Computed values

- gas-phase dissociative ionization e⁻ + SiMe3(Me-amd) → SiMe3⁺ + Me-amd + 2 e⁻, Me-amd: N,N'-dimethylacetamidinato: ωB97M-V//ωB97X-D3(BJ) (remark: not checked against measurements) reaction threshold energy from thermochemistry at 0 K 10.24 eV
- gas-phase EI fragmentation SiH₂Br + e⁻ → [SiH₂]⁺ + Br + 2e⁻: CCSD(T)//ωB97X-D3(BJ) (remark: not checked against measurements) reaction threshold energy from thermochemistry at 0 K 12.03 eV
- gas-phase dissociative electron attachment e⁻ + TeH(NEtMe) → TeH + NEtMe⁻: r²SCAN-D4//ωB97X-D3(BJ) (remark: not checked against measurements) reaction threshold energy from thermochemistry at 0 K 0.92 eV
- gas-phase dissociative ionization e⁻ + Ge(OH)(hfac) → Ge(OH) + hfac⁺ (rearranged) + 2 e⁻, hfac: hexafluoroacetylacetonato: r²SCAN-D4//ωB97X-D3(BJ) (remark: not checked against measurements) reaction threshold energy from thermochemistry at 0 K 14.28 eV
- gas-phase DEA channel Ta(SH)₂ + e⁻ → Ta(SH)⁻ + SH: ωB97M-V//ωB97X-D3(BJ) (remark: not checked against measurements; a ground state's spin is unsure) reaction threshold energy from thermochemistry at 0 K 3.05 eV
- the gas-phase dissociative ionization e⁻ + C2F5 → CF3CF + F⁺ + 2 e⁻, parent molecule: pentafluoroethyl radical: ωB97M-V//ωB97X-D3(BJ) (remark: not checked against measurements) reaction threshold energy from thermochemistry at 0 K 22.15 eV
- gas-phase dissociative electron attachment e⁻ + BMe2Cl → BMe2 + Cl⁻: r²SCAN-D4//ωB97X-D3(BJ) (remark: not checked against measurements) reaction threshold energy from thermochemistry at 0 K 1.65 eV
- gas-phase dissociative ionization e⁻ + VMe → V⁺ + CH3 + 2 e⁻: ωB97M-V//ωB97X-D3(BJ) (remark: not checked against measurements) reaction threshold energy from thermochemistry at 0 K 8.84 eV
- the gas-phase dissociative electron attachment e⁻ + MoO2Me → Mo(O)Me⁻ + O: CCSD(T)//ωB97X-D3(BJ) (remark: not checked against measurements; some of this molecule's thresholds have a large triples correction; a ground state's spin is unsure) reaction threshold energy from thermochemistry at 0 K 5.49 eV
- electron-induced loss of a singly charged chlorine cation from gas-phase HfCl₃(NH₃) leaving neutral HfCl₂(NH₃) and 2 free electrons: PBE0-D3(BJ)//ωB97X-D3(BJ) (remark: not checked against measurements) reaction threshold energy from thermochemistry at 0 K 18.34 eV
- the gas-phase dissociative ionization e⁻ + Zn(SiMe3) → Zn + SiMe3⁺ + 2 e⁻: B2GP-PLYP-D3(BJ)//ωB97X-D3(BJ) (remark: not checked against measurements) reaction threshold energy from thermochemistry at 0 K 6.75 eV
- gas-phase dissociative electron attachment e⁻ + InMe2(OSiMe3) → InMe(OSiMe3) + CH3⁻: ωB97M-V//ωB97X-D3(BJ) (remark: not checked against measurements) reaction threshold energy from thermochemistry at 0 K 2.64 eV
- gas-phase dissociative electron attachment e⁻ + MoCp(OH)2 → MoCp(OH)⁻ + OH: PBE0-D3(BJ)//ωB97X-D3(BJ) (remark: not checked against measurements; a ground state's spin is unsure) reaction threshold energy from thermochemistry at 0 K 3.38 eV
- gas-phase ion-pair dissociation e⁻ + AsH₂(OH) → AsH(OH)⁺ + H⁻ + e⁻: r²SCAN-D4//ωB97X-D3(BJ) (remark: not checked against measurements) reaction threshold energy from thermochemistry at 0 K 10.61 eV
- the gas-phase dissociative electron attachment e⁻ + SbEt → Sb + C2H5⁻: PBE0-D3(BJ)//ωB97X-D3(BJ) (remark: not checked against measurements) reaction threshold energy from thermochemistry at 0 K 2.32 eV
- MoF₅⁻ + SiH₃⁺ ion-pair channel of gas-phase Mo(SiH₃)F₅ under electron impact: B2GP-PLYP-D3(BJ)//ωB97X-D3(BJ) (remark: not checked against measurements) reaction threshold energy from thermochemistry at 0 K 5.78 eV